Simulation summary

PBEsol + Boltzmann transport with a constant mean free path predicts that YPtSi (space group Pnma) (r2SCAN structure, axes b < a < c) (remark: not checked against measurements) has a transverse orbital magnetoresistance Δρ/ρ at Bλ = 100 T nm (averaged over three axes) of 2.4 %, a transverse orbital magnetoresistance Δρ/ρ at Bλ = 1000 T nm (averaged over three axes) of 55 %, an ordinary (orbital) longitudinal magnetoresistance averaged over three axes at a field–mean-free-path product of 100 T nm of 1.5 % and an ordinary (orbital) longitudinal magnetoresistance averaged over three axes at a field–mean-free-path product of 1000 T nm of 25 %.